Computed values

With sX-LDA, we obtain for CdSnAsSb [Cc] a calculated band gap E_g of 0.00 eV.